compound  space group  theory  result
CaPb₃Se₄  Pm-3m  r2SCAN+rVV10  compression modulus 54 GPa
(211) Mg₃Nb₂O₈ surface  I4₁/a  r²SCAN  surface energy σ 1.18 J m-2
SrCa₃Sn₄O₁₂  Pm  Boltzmann equation in r2SCAN  ratio of coherence conductivity κc to total lattice thermal conductivity κL at 300 K (BTE with the r2SCAN functional) 11.70 %; ratio of maximum to minimum directional lattice thermal conductivity at 300 K from the Boltzmann transport equation with the r2SCAN functional 1.03; κ_lat along the lowest-conductivity axis (T = 300 K, BTE, r²SCAN) 5.01 W/mK; r2SCAN BTE mode-averaged phonon linewidth normalized by frequency at 300 K 2.26 %; mean phonon thermal conductivity at 300 K calculated with the r2SCAN functional 5.11 W/mK
Zn₂SeS  P-4m2  AMSET without the carriers' screening of phonons (r2SCAN's bands fitted to HSE06's, with spin-orbit coupling)  ratio of POP to total scattering rate for holes in the pristine crystal at T = 600 K 96 %; AMSET p-type PF_best/PF_worst at 600 K and the optimal doping for the best axis 1.1; AMSET best-axis power factor S²σ at optimal hole doping at 600 K 12.4 μW/(cm K²); p-type conductivity at p = 10¹⁹ cm⁻³ and 600 K (AMSET) 17 S/cm; μh (p = 10¹⁹ cm⁻³, 600 K, AMSET) 10 cm2/V·s